Computed values

Calculations on the AbA–BcB stacking of bilayer MoSSe with its S-Mo-Se sheets in S-to-S contact (P⊥ = 8 GPa, sites bottom → top, anions uppercase) with r2SCAN+rVV10 (remark: not checked against measurements) yield a Γ-point valence band edge referenced to the upper vacuum level of -4.454 eV, a layer-projected weight of the valence band maximum (VBM) on layer 1 from the bottom of 46 %, a layer-projected weight of the valence band maximum (VBM) on layer 2 from the bottom of 55 %, a conduction band edge at K with respect to the vacuum level above the slab of -4.071 eV, a proportion of the conduction-band-edge state localised in layer 1 from the bottom of 100 % and a proportion of the conduction-band-edge state localised in layer 2 from the bottom of 0.00 %.

Calculations on a parallel bilayer of CdI2-type ZnBr2 on HfSe2 in AbC BcA stacking (site letters run upward, cations lowercase and anions uppercase, layers constrained to equal in-plane lattice constants) with HSE06 on r2SCAN+rVV10 geometries (remark: not checked against measurements) yield a Γ-point valence band edge referenced to the upper vacuum level of -6.026 eV, a layer-projected weight of the valence band maximum (VBM) on layer 1 from the bottom of 100 %, a layer-projected weight of the valence band maximum (VBM) on layer 2 from the bottom of 0.00 %, a CBM at M vs. vacuum (top surface) of -4.783 eV, a proportion of the conduction-band-edge state localised in layer 1 from the bottom of 100 % and a proportion of the conduction-band-edge state localised in layer 2 from the bottom of 0.00 %.

With optB86b-vdW, we obtain for single-layer PtS2 stacked on polar single-layer Al2Te3 with the α-In2Se3 structure (√3×√3 polar layer rotated 30° and strained to the 2×2 PtS2 lattice, octahedrally coordinated side toward the overlayer, polarization away from it) (remark: not checked against measurements) a VBM relative to the vacuum level above of -5.906 eV and a conduction band edge Ec relative to the vacuum level on the upper side of -5.038 eV.

Calculations on a bilayer of α-In2Se3-type Al2Se3 (fourfold side down) on α-In2Se3-type Al2Se3 (fourfold side up) in AcBbA BaAcB stacking (sites lettered from the bottom, anions in capitals) with rev-vdW-DF2 (remark: not checked against measurements) yield a VBM relative to the vacuum level above of -6.632 eV and a conduction band edge Ec relative to the vacuum level on the upper side of -5.122 eV.

Calculations on a 6-layer MoS2 polytype stacked AbA CaC BcB CaC AbA BcB (anion sites in capitals, lettered from the bottom) (atomic planes listed from the bottom, A/B/C for anions and a/b/c for cations) with optB86b-vdW (remark: not checked against measurements) yield a VBM relative to the vacuum level above of -5.587 eV and a conduction band edge Ec relative to the vacuum level on the upper side of -4.653 eV.

With rev-vdW-DF2, we obtain for a 5-layer stack of InSe in AbbA CaaC BccB CaaC AbbA stacking (atomic planes listed from the bottom, A/B/C for anions and a/b/c for cations) (remark: not checked against measurements) a VBM relative to the vacuum level above of -5.589 eV and a conduction band edge Ec relative to the vacuum level on the upper side of -5.064 eV.

With HSE06 on r2SCAN+rVV10 geometries, we obtain for α-In2Se3-type monolayer AlGaTe3 (Te-Al-Te-Ga-Te, bottom to top) (reversed form, fourfold metal above, in the cell of the polar form with fourfold metal below) (remark: not checked against measurements; the polar form is unstable) an E_VBM − E_vac(top) at 0.30 of the way from Γ to M of -4.718 eV and a CBM at M vs. vacuum (top surface) of -3.430 eV.

With r²SCAN, we obtain for 1L Ga2SSe2 (α-In2Se3 prototype, bottom→top Se-Ga-S-Ga-Se) (relaxed from a polar seed structure with metal-anion tetrahedra below and octahedra above) (remark: not checked against measurements; another form is lower than the polar one) a VBM relative to the vacuum level above of -6.605 eV and a conduction band edge Ec relative to the vacuum level on the upper side of -4.781 eV.

With r2SCAN+rVV10, we obtain for a parallel bilayer of Bi2SeTe2 in AbCaB CaBcA stacking (sites lettered from the bottom, anions in capitals) (remark: not checked against measurements) a vacuum-aligned VBM (upper-side vacuum as zero, at 0.08 of the Γ-to-K path) of -5.382 eV, a layer-projected weight of the valence band maximum (VBM) on layer 1 from the bottom of 50 %, a layer-projected weight of the valence band maximum (VBM) on layer 2 from the bottom of 50 %, a conduction band minimum at Γ relative to the top vacuum level of -4.544 eV, a proportion of the conduction-band-edge state localised in layer 1 from the bottom of 50 % and a proportion of the conduction-band-edge state localised in layer 2 from the bottom of 50 %.

Calculations on an antiparallel bilayer of MoGe2N4 in AbBcBbA CbBaBbC stacking (atomic planes listed from the bottom, A/B/C for anions and a/b/c for cations) with LDA (remark: not checked against measurements) yield a VBM relative to the vacuum level above of -5.627 eV and a conduction band edge Ec relative to the vacuum level on the upper side of -4.705 eV.

Calculations on a bilayer of GaSe-type In2SeTe (Se-In-In-Te from the bottom) in AbbA CaaC stacking (atomic planes listed from the bottom, A/B/C for anions and a/b/c for cations) with LDA (remark: not checked against measurements) yield a VBM relative to the vacuum level above of -5.246 eV and a conduction band edge Ec relative to the vacuum level on the upper side of -4.461 eV.

With r2SCAN+rVV10, we obtain for a bilayer of WSiGeN4 (N-Ge-N-W-N-Si-N from the bottom) on WSiGeN4 (N-Si-N-W-N-Ge-N from the bottom) in AbBcBbA BaAcAaB stacking (atomic planes listed from the bottom, A/B/C for anions and a/b/c for cations) (remark: not checked against measurements) a Γ-point valence band edge referenced to the upper vacuum level of -4.922 eV, a layer-projected weight of the valence band maximum (VBM) on layer 1 from the bottom of 50 %, a layer-projected weight of the valence band maximum (VBM) on layer 2 from the bottom of 50 %, a conduction band edge at K with respect to the vacuum level above the slab of -3.246 eV, a proportion of the conduction-band-edge state localised in layer 1 from the bottom of 50 % and a proportion of the conduction-band-edge state localised in layer 2 from the bottom of 50 %.

Calculations on the AbA–BcB stacking of bilayer WSSe with its S-W-Se sheets in S-to-S contact (P⊥ = 2 GPa, sites bottom → top, anions uppercase) with HSE06 on r2SCAN+rVV10 geometries (remark: not checked against measurements) yield a Γ-point valence band edge referenced to the upper vacuum level of -4.817 eV, a layer-projected weight of the valence band maximum (VBM) on layer 1 from the bottom of 47 %, a layer-projected weight of the valence band maximum (VBM) on layer 2 from the bottom of 53 %, a conduction band edge at K with respect to the vacuum level above the slab of -3.378 eV, a proportion of the conduction-band-edge state localised in layer 1 from the bottom of 100 % and a proportion of the conduction-band-edge state localised in layer 2 from the bottom of 0.00 %.

Calculations on a bilayer of α-In2Se3-type Al2Te3 (fourfold side down) in AbBcA BaAcB stacking (atomic planes listed from the bottom, A/B/C for anions and a/b/c for cations) with optB86b-vdW (remark: not checked against measurements; rough, as the gap is nearly or fully closed) yield a VBM relative to the vacuum level above of -5.670 eV and a conduction band edge Ec relative to the vacuum level on the upper side of -5.635 eV.

With rev-vdW-DF2 with spin-orbit coupling, we obtain for a bilayer of GaSe-type GaInSe2 (Se-Ga-In-Se from the bottom) on GaSe-type GaInSe2 (Se-In-Ga-Se from the bottom) in AbbA BaaB stacking (atomic planes listed from the bottom, A/B/C for anions and a/b/c for cations) (remark: not checked against measurements) an E_VBM − E_vac(top) at 0.17 of the way from Γ to M of -5.866 eV, a layer-projected weight of the valence band maximum (VBM) on layer 1 from the bottom of 50 %, a layer-projected weight of the valence band maximum (VBM) on layer 2 from the bottom of 50 %, a conduction band minimum at Γ relative to the top vacuum level of -4.902 eV, a proportion of the conduction-band-edge state localised in layer 1 from the bottom of 50 % and a proportion of the conduction-band-edge state localised in layer 2 from the bottom of 50 %.

Calculations on a parallel bilayer of CdI2-type ZnBr2 on SnS2, strained to a common lattice, AbC AbC stacked (site letters run upward, cations lowercase and anions uppercase, layers constrained to equal in-plane lattice constants) with rev-vdW-DF2 (remark: not checked against measurements) yield a VBM relative to the vacuum level above of -6.859 eV and a conduction band edge Ec relative to the vacuum level on the upper side of -5.343 eV.

Calculations on a CdI2-type ZnBr2 layer stacked antiparallel on SnSe2 in the AbC BaC configuration (site letters run upward, cations lowercase and anions uppercase, layers constrained to equal in-plane lattice constants) with optB86b-vdW (remark: not checked against measurements) yield a VBM relative to the vacuum level above of -5.914 eV and a conduction band edge Ec relative to the vacuum level on the upper side of -5.266 eV.

With r2SCAN+rVV10, we obtain for a ZrSe2-supported ZrSSe layer (S-Zr-Se upward) in AbC BaC registry (site letters run upward, cations lowercase and anions uppercase, layers constrained to equal in-plane lattice constants) (remark: not checked against measurements) a Γ-point valence band edge referenced to the upper vacuum level of -6.028 eV, a layer-projected weight of the valence band maximum (VBM) on layer 1 from the bottom of 99 %, a layer-projected weight of the valence band maximum (VBM) on layer 2 from the bottom of 1 %, a CBM at M vs. vacuum (top surface) of -5.297 eV, a proportion of the conduction-band-edge state localised in layer 1 from the bottom of 100 % and a proportion of the conduction-band-edge state localised in layer 2 from the bottom of 0.00 %.

Calculations on an SnS-type monolayer of SnGeSe2 (Ge and Se above, Sn and Se below) (relaxed from a polar start) with GGA-PBEsol (remark: not checked against measurements) yield a VBM relative to the vacuum level above of -4.574 eV and a conduction band edge Ec relative to the vacuum level on the upper side of -3.761 eV.

With rev-vdW-DF2 with spin-orbit coupling, we obtain for an antiparallel bilayer of MgCl2 on SnS2 in AbC BaC stacking (sites lettered from the bottom, anions in capitals, strained to a common lattice) (remark: not checked against measurements) an E_VBM − E_vac(top) at 0.28 of the way from Γ to M of -6.800 eV, a layer-projected weight of the valence band maximum (VBM) on layer 1 from the bottom of 100 %, a layer-projected weight of the valence band maximum (VBM) on layer 2 from the bottom of 0.00 %, a CBM at M vs. vacuum (top surface) of -5.336 eV, a proportion of the conduction-band-edge state localised in layer 1 from the bottom of 99 % and a proportion of the conduction-band-edge state localised in layer 2 from the bottom of 1 %.

Calculations on an α-In2Se3-type monolayer of GaInS3 (S-Ga-S-In-S from the bottom) (the polar form is the one with its fourfold metal below, in the reversed form with its fourfold metal above, on the polar form's lattice) with GGA-PBEsol (remark: not checked against measurements) yield a VBM relative to the vacuum level above of -5.699 eV and a conduction band edge Ec relative to the vacuum level on the upper side of -4.116 eV.

With optB86b-vdW, we obtain for a bilayer of GaSe-type GaInS2 (S-Ga-In-S from the bottom) on SnSe2 in AbC BccB stacking (site letters run upward, cations lowercase and anions uppercase, layers constrained to equal in-plane lattice constants) (remark: not checked against measurements) a VBM relative to the vacuum level above of -6.228 eV and a conduction band edge Ec relative to the vacuum level on the upper side of -5.605 eV.

Calculations on 2D TaOBr2 (monolayer, NbOI2 prototype) (after relaxation of an initially polar structure) with r2SCAN+rVV10 (remark: not checked against measurements; it has no polar well) yield a valence band maximum relative to the vacuum above (at X) of -5.679 eV and a conduction band edge at Y with respect to the vacuum level above the slab of -4.478 eV.

Calculations on an antiparallel bilayer of Bi2Te3 in AbCaB CbAcB stacking (atomic planes listed from the bottom, A/B/C for anions and a/b/c for cations) with rev-vdW-DF2 (remark: not checked against measurements) yield a VBM relative to the vacuum level above of -5.219 eV and a conduction band edge Ec relative to the vacuum level on the upper side of -4.581 eV.